Simulation summary

Within r²SCAN, an O atom (bonded to 4 In; 3.31 Å from the defect) at an O vacancy holding one H (charge +1; as H on metal; the missing O was bonded to 1 In and 3 Zn; nearest metals Zn at 1.7 Å, In at 1.9 Å, Zn at 2.2 Å, Zn at 2.7 Å and In at 3.3 Å) in non-crystalline In-Zn oxide of metal composition In:Zn = 1:2 (remark: not checked against measurements; a learned potential made the glass; without the cell's charged background, about 0.2 eV higher per unit of positive charge; with the core hole its sign may differ) is found to have an initial-state oxygen 1s core-electron binding energy minus its mean value in the film without defects of 0.13 eV and an initial-state contribution to the O 1s binding energy shift, referenced to the same atom with no defect present of -0.09 eV. An O atom (bonded to 3 Ga; 2.39 Å from the defect) at an O vacancy holding one H (charge +1; as H on metal; the missing O was bonded to 2 Ga and 2 Zn; nearest metals Zn at 1.9 Å, Ga at 1.9 Å, Zn at 2.4 Å, Ga at 2.4 Å and Zn at 3.4 Å) in non-crystalline Ga-Zn oxide of metal composition Ga:Zn = 2:1 was studied in r²SCAN (remark: not checked against measurements; a learned potential made the glass; without the cell's charged background, about 0.2 eV higher per unit of positive charge; with the core hole its sign may differ), where its initial-state oxygen 1s core-electron binding energy minus its mean value in the film without defects equals -0.28 eV and its initial-state contribution to the O 1s binding energy shift, referenced to the same atom with no defect present equals 0.41 eV. Within r²SCAN, an O atom (bonded to 2 In and 2 Ga; to 1 In and 2 Ga without the defect; 3.33 Å from the defect) at an O vacancy holding two H (charge +2; as one H on metal and a hydroxyl; the missing O was bonded to 2 In and 1 Ga; nearest metals Ga at 1.9 Å, In at 2.3 Å, In at 2.4 Å, In at 3.4 Å and Ga at 3.5 Å) in non-crystalline In-Ga oxide of metal composition In:Ga = 1:2 (remark: not checked against measurements; a learned potential made the glass; includes a lasting rearrangement of the glass; without the cell's charged background, about 0.2 eV higher per unit of positive charge; with the core hole its sign may differ) is found to have an initial-state oxygen 1s core-electron binding energy minus its mean value in the film without defects of 0.72 eV and an initial-state contribution to the O 1s binding energy shift, referenced to the same atom with no defect present of 0.28 eV. An O atom (bonded to 2 In and 1 Ga; 3.36 Å from the defect) at an O vacancy (charge 0; the missing O was bonded to 3 In and 1 Ga; nearest metals In at 1.6 Å, In at 2.0 Å, Ga at 2.4 Å, In at 2.4 Å and In at 3.7 Å) in amorphous In-Ga oxide (In:Ga = 1:1) was studied in r²SCAN (remark: not checked against measurements; a learned potential made the glass; with the core hole its sign may differ), where its initial-state oxygen 1s core-electron binding energy minus its mean value in the film without defects equals -0.12 eV and its initial-state contribution to the O 1s binding energy shift, referenced to the same atom with no defect present equals -0.22 eV. An O atom (bonded to 4 Zn; 2.64 Å from the defect) at interstitial H (charge -1; as H on metal; nearest metals Zn at 1.7 Å, Zn at 1.7 Å, Zn at 2.1 Å, Zn at 2.6 Å and In at 3.1 Å) in amorphous In-Zn oxide (In:Zn = 1:5) was studied in r²SCAN (remark: not checked against measurements; a learned potential made the glass; usually not the lowest form at this charge; without the cell's charged background, about 0.2 eV higher per unit of positive charge; with the core hole its sign may differ), where its initial-state oxygen 1s core-electron binding energy minus its mean value in the film without defects equals 0.17 eV and its initial-state contribution to the O 1s binding energy shift, referenced to the same atom with no defect present equals -0.02 eV. Within r²SCAN, an O atom (bonded to 1 In, 1 Ga and 1 Zn; 2.53 Å from the defect) at interstitial H (charge -1; as H on metal; nearest metals In at 1.9 Å, In at 1.9 Å, Ga at 3.2 Å, Ga at 3.3 Å and Ga at 3.3 Å) in a-InGaZnO (In:Ga:Zn = 3:1:1) (remark: not checked against measurements; a learned potential made the glass; usually not the lowest form at this charge; without the cell's charged background, about 0.2 eV higher per unit of positive charge; with the core hole its sign may differ) is found to have an initial-state oxygen 1s core-electron binding energy minus its mean value in the film without defects of -0.26 eV and an initial-state contribution to the O 1s binding energy shift, referenced to the same atom with no defect present of -0.28 eV. Within r²SCAN, an O atom (bonded to 3 In and 1 Zn; 3.50 Å from the defect) at an O vacancy holding one H (charge -1; as H on metal; the missing O was bonded to 1 In, 1 Ga and 1 Zn; nearest metals Ga at 1.6 Å, In at 1.9 Å, Zn at 1.9 Å, Ga at 3.2 Å and In at 3.5 Å) in non-crystalline InGaZnO4 formed by cooling at 3 kelvin per picosecond (remark: not checked against measurements; a learned potential made the glass; metals trap two of the electrons, and in HSE06 such forms are almost never as stable as charge +1; includes a lasting rearrangement of the glass; without the cell's charged background, about 0.2 eV higher per unit of positive charge; with the core hole its sign may differ) is found to have an initial-state oxygen 1s core-electron binding energy minus its mean value in the film without defects of -0.28 eV and an initial-state contribution to the O 1s binding energy shift, referenced to the same atom with no defect present of -0.30 eV. Within r²SCAN, an O atom (bonded to 3 In; to 3 In and 1 Zn without the defect; 3.60 Å from the defect) at two interstitial H from a split H2 (charge 0; as one H on metal and a hydroxyl; the metals nearest to either H are Zn at 1.6 Å, Zn at 1.7 Å, In at 2.6 Å, Zn at 2.6 Å and In at 2.6 Å) in non-crystalline In-Zn oxide of metal composition In:Zn = 2:1 (remark: not checked against measurements; a learned potential made the glass; with the core hole its sign may differ) is found to have an initial-state oxygen 1s core-electron binding energy minus its mean value in the film without defects of 0.15 eV and an initial-state contribution to the O 1s binding energy shift, referenced to the same atom with no defect present of -0.34 eV. An O atom (bonded to 4 Ga; 2.48 Å from the defect) at an O vacancy (charge 0; the missing O was bonded to 3 Ga; nearest metals Ga at 1.6 Å, Ga at 1.7 Å, Ga at 1.8 Å, Ga at 3.2 Å and Ga at 3.4 Å) in Ga2O3 in the amorphous phase was studied in r²SCAN (remark: not checked against measurements; a learned potential made the glass; with the core hole its sign may differ), where its initial-state oxygen 1s core-electron binding energy minus its mean value in the film without defects equals -0.11 eV and its initial-state contribution to the O 1s binding energy shift, referenced to the same atom with no defect present equals 0.09 eV. An O atom (bonded to 1 In, 1 Ga and 2 Zn; 3.64 Å from the defect) at an O vacancy holding one H (charge -1; as H on metal; the missing O was bonded to 1 In and 3 Zn; nearest metals Zn at 2.0 Å, Zn at 2.2 Å, In at 2.2 Å, Zn at 2.4 Å and Zn at 3.2 Å) in a-InGaZnO (In:Ga:Zn = 2:1:3) was studied in r²SCAN (remark: not checked against measurements; a learned potential made the glass; it may ionize in a larger cell; metals trap two of the electrons, and in HSE06 such forms are almost never as stable as charge +1; without the cell's charged background, about 0.2 eV higher per unit of positive charge; with the core hole its sign may differ), where its initial-state oxygen 1s core-electron binding energy minus its mean value in the film without defects equals 0.13 eV and its initial-state contribution to the O 1s binding energy shift, referenced to the same atom with no defect present equals 0.02 eV. An O atom (bonded to 2 In, 1 Ga and 1 Zn; 3.15 Å from the defect) at an O vacancy holding one H (charge +1; as H on metal; the missing O was bonded to 2 In and 1 Ga; nearest metals Ga at 1.8 Å, In at 2.2 Å, In at 2.3 Å, In at 3.6 Å and Ga at 3.7 Å) in amorphous In-Ga-Zn oxide (In:Ga:Zn = 3:2:1) was studied in r²SCAN (remark: not checked against measurements; a learned potential made the glass; without the cell's charged background, about 0.2 eV higher per unit of positive charge; with the core hole its sign may differ), where its initial-state oxygen 1s core-electron binding energy minus its mean value in the film without defects equals 0.23 eV and its initial-state contribution to the O 1s binding energy shift, referenced to the same atom with no defect present equals 0.11 eV. Within r²SCAN, an O atom (bonded to 2 In and 1 Ga; 2.74 Å from the defect) at interstitial H (charge +1; as a hydroxyl; nearest metals Ga at 2.5 Å, In at 2.7 Å, In at 2.9 Å, Zn at 3.1 Å and Ga at 3.1 Å) in a-InGaZnO (In:Ga:Zn = 2:3:1) (remark: not checked against measurements; a learned potential made the glass; without the cell's charged background, about 0.2 eV higher per unit of positive charge; with the core hole its sign may differ) is found to have an initial-state oxygen 1s core-electron binding energy minus its mean value in the film without defects of 0.09 eV and an initial-state contribution to the O 1s binding energy shift, referenced to the same atom with no defect present of 0.20 eV. An O atom (bonded to 2 In and 1 Ga; 3.45 Å from the defect) at interstitial H (charge +1; as a hydroxyl; nearest metals Ga at 2.3 Å, In at 2.4 Å, Ga at 2.6 Å, In at 3.0 Å and In at 3.4 Å) in non-crystalline In-Ga oxide of metal composition In:Ga = 2:1 was studied in r²SCAN (remark: not checked against measurements; a learned potential made the glass; without the cell's charged background, about 0.2 eV higher per unit of positive charge; with the core hole its sign may differ), where its initial-state oxygen 1s core-electron binding energy minus its mean value in the film without defects equals 0.02 eV and its initial-state contribution to the O 1s binding energy shift, referenced to the same atom with no defect present equals 0.37 eV. An O atom (bonded to 1 In, 1 Ga and 1 Zn; to 2 In, 1 Ga and 1 Zn without the defect; 1.78 Å from the defect) at interstitial H (charge -1; as a hydroxyl; nearest metals Zn at 2.5 Å, Zn at 2.6 Å, In at 2.7 Å, In at 2.8 Å and In at 3.1 Å) in amorphous In-Ga-Zn oxide (In:Ga:Zn = 1:3:6) was studied in r²SCAN (remark: not checked against measurements; a learned potential made the glass; metals trap two of the electrons, and in HSE06 such forms are almost never as stable as charge +1; without the cell's charged background, about 0.2 eV higher per unit of positive charge; with the core hole its sign may differ), where its initial-state oxygen 1s core-electron binding energy minus its mean value in the film without defects equals -0.03 eV and its initial-state contribution to the O 1s binding energy shift, referenced to the same atom with no defect present equals 0.01 eV. Within r²SCAN, an O atom (bonded to 2 In and 1 Zn; 3.66 Å from the defect) at interstitial H (charge -1; as a hydroxyl; nearest metals Zn at 2.6 Å, Ga at 2.7 Å, In at 2.7 Å, In at 2.7 Å and Zn at 3.1 Å) in a-InGaZnO (In:Ga:Zn = 2:1:1) (remark: not checked against measurements; a learned potential made the glass; it may ionize in a larger cell; metals trap two of the electrons, and in HSE06 such forms are almost never as stable as charge +1; without the cell's charged background, about 0.2 eV higher per unit of positive charge; with the core hole its sign may differ) is found to have an initial-state oxygen 1s core-electron binding energy minus its mean value in the film without defects of -0.67 eV and an initial-state contribution to the O 1s binding energy shift, referenced to the same atom with no defect present of -0.10 eV. Within r²SCAN, an O atom (bonded to 2 In and 2 Zn; 3.32 Å from the defect) at interstitial H (charge -1; as a hydroxyl; nearest metals Zn at 2.3 Å, Zn at 2.4 Å, Zn at 2.4 Å, In at 2.7 Å and Zn at 2.8 Å) in non-crystalline In-Zn oxide of metal composition In:Zn = 1:3 (remark: not checked against measurements; a learned potential made the glass; it may ionize in a larger cell; metals trap two of the electrons, and in HSE06 such forms are almost never as stable as charge +1; includes a lasting rearrangement of the glass; without the cell's charged background, about 0.2 eV higher per unit of positive charge; with the core hole its sign may differ) is found to have an initial-state oxygen 1s core-electron binding energy minus its mean value in the film without defects of 0.06 eV and an initial-state contribution to the O 1s binding energy shift, referenced to the same atom with no defect present of -0.04 eV. Within r²SCAN, an O atom (bonded to 1 In and 2 Ga; 3.44 Å from the defect) at interstitial H (charge -1; as H on metal; nearest metals Ga at 1.6 Å, Ga at 1.7 Å, Ga at 2.7 Å, Ga at 3.1 Å and Ga at 3.1 Å) in amorphous In-Ga oxide (In:Ga = 1:5) (remark: not checked against measurements; a learned potential made the glass; usually not the lowest form at this charge; without the cell's charged background, about 0.2 eV higher per unit of positive charge; with the core hole its sign may differ) is found to have an initial-state oxygen 1s core-electron binding energy minus its mean value in the film without defects of 0.12 eV and an initial-state contribution to the O 1s binding energy shift, referenced to the same atom with no defect present of 0.00 eV. Within r²SCAN, an O atom (bonded to 1 Ga and 2 Zn; 2.79 Å from the defect) at an O vacancy (charge 0; the missing O was bonded to 2 Ga and 1 Zn; nearest metals Ga at 1.6 Å, Ga at 1.8 Å, Zn at 2.5 Å, Zn at 3.0 Å and Zn at 3.4 Å) in amorphous Ga-Zn oxide (Ga:Zn = 1:5) (remark: not checked against measurements; a learned potential made the glass; with the core hole its sign may differ) is found to have an initial-state oxygen 1s core-electron binding energy minus its mean value in the film without defects of -0.41 eV and an initial-state contribution to the O 1s binding energy shift, referenced to the same atom with no defect present of -0.23 eV. Within r²SCAN, an O atom (bonded to 2 In and 1 Zn; 2.89 Å from the defect) at an O vacancy with one H 2.7 Å away (charge -1; as H on metal; the missing O was bonded to 1 In, 1 Ga and 1 Zn; the metals nearest to the vacant site are Ga at 1.6 Å, Zn at 1.7 Å, In at 2.3 Å, Zn at 3.2 Å and Zn at 3.7 Å) in a-InGaZnO (In:Ga:Zn = 5:1:6) (remark: not checked against measurements; a learned potential made the glass; it may ionize in a larger cell; metals trap two of the electrons, and in HSE06 such forms are almost never as stable as charge +1; without the cell's charged background, about 0.2 eV higher per unit of positive charge; with the core hole its sign may differ) is found to have an initial-state oxygen 1s core-electron binding energy minus its mean value in the film without defects of -0.23 eV and an initial-state contribution to the O 1s binding energy shift, referenced to the same atom with no defect present of 0.01 eV. Within r²SCAN, an O atom (bonded to 3 Ga; 3.80 Å from the defect) at an O vacancy (charge 0; the missing O was bonded to 3 Ga; nearest metals Ga at 1.6 Å, Ga at 1.7 Å, Ga at 2.1 Å, Zn at 2.8 Å and Ga at 3.0 Å) in non-crystalline Ga-Zn oxide of metal composition Ga:Zn = 5:1 (remark: not checked against measurements; a learned potential made the glass; with the core hole its sign may differ) is found to have an initial-state oxygen 1s core-electron binding energy minus its mean value in the film without defects of 0.14 eV and an initial-state contribution to the O 1s binding energy shift, referenced to the same atom with no defect present of 0.14 eV. Within r²SCAN, an O atom (bonded to 4 Zn; 3.13 Å from the defect) at interstitial H (charge -1; as a hydroxyl; nearest metals Zn at 2.4 Å, Zn at 2.6 Å, Zn at 2.6 Å, Zn at 2.6 Å and Zn at 2.7 Å) in non-crystalline Ga-Zn oxide of metal composition Ga:Zn = 1:2 (remark: not checked against measurements; a learned potential made the glass; metals trap two of the electrons, and in HSE06 such forms are almost never as stable as charge +1; includes a lasting rearrangement of the glass; without the cell's charged background, about 0.2 eV higher per unit of positive charge; with the core hole its sign may differ) is found to have an initial-state oxygen 1s core-electron binding energy minus its mean value in the film without defects of 0.10 eV and an initial-state contribution to the O 1s binding energy shift, referenced to the same atom with no defect present of 0.05 eV. Within r²SCAN, an O atom (bonded to 2 Ga and 1 Zn; 3.01 Å from the defect) at interstitial H (charge -1; as a hydroxyl; nearest metals Zn at 2.5 Å, Ga at 2.5 Å, Zn at 2.5 Å, Ga at 2.6 Å and Ga at 3.0 Å) in non-crystalline Ga-Zn oxide of metal composition Ga:Zn = 1:1 (remark: not checked against measurements; a learned potential made the glass; metals trap two of the electrons; includes a lasting rearrangement of the glass; without the cell's charged background, about 0.2 eV higher per unit of positive charge; with the core hole its sign may differ) is found to have an initial-state oxygen 1s core-electron binding energy minus its mean value in the film without defects of -0.09 eV and an initial-state contribution to the O 1s binding energy shift, referenced to the same atom with no defect present of -0.16 eV. An O atom (bonded to 4 In; 3.90 Å from the defect) at an O vacancy (charge 0; the missing O was bonded to 3 In; nearest metals In at 1.7 Å, In at 1.8 Å, In at 2.1 Å, In at 3.5 Å and In at 3.8 Å) in amorphous In-Zn oxide (In:Zn = 5:1) was studied in r²SCAN (remark: not checked against measurements; a learned potential made the glass; it may ionize in a larger cell; with the core hole its sign may differ), where its initial-state oxygen 1s core-electron binding energy minus its mean value in the film without defects equals 0.00 eV and its initial-state contribution to the O 1s binding energy shift, referenced to the same atom with no defect present equals -0.01 eV. Within r²SCAN, an O atom (bonded to 3 Zn; 3.49 Å from the defect) at interstitial H (charge -1; as a hydroxyl; nearest metals Zn at 2.3 Å, Zn at 2.5 Å, Zn at 2.5 Å, Zn at 2.6 Å and Ga at 2.9 Å) in a-InGaZnO (In:Ga:Zn = 1:1:4) (remark: not checked against measurements; a learned potential made the glass; it may ionize in a larger cell; metals trap two of the electrons, and in HSE06 such forms are almost never as stable as charge +1; includes a lasting rearrangement of the glass; without the cell's charged background, about 0.2 eV higher per unit of positive charge; with the core hole its sign may differ) is found to have an initial-state oxygen 1s core-electron binding energy minus its mean value in the film without defects of -0.52 eV and an initial-state contribution to the O 1s binding energy shift, referenced to the same atom with no defect present of -0.04 eV.